Simulation summary

r2SCAN+rVV10 with its own Born charges and ε∞ gives the perovskite polymorph of KNbO3 ((110) film at -2% biaxial strain, space group Amm2, pseudocubic axes a ≤ b, single domain at 0 K and fixed strain) (remark: this method missed its lab check; the cell is polar, so this may be a frozen ferroelectric's response) an ε_s along a of 29.9, a static dielectric constant along b of 29.9 and a total (ionic + electronic) dielectric constant in the c direction of 184.